Calculated properties

- Ga₂Ca₂Se₂S₃ in P3̄m1: DFT-HSE06 theoretical least direct gap 1.85 eV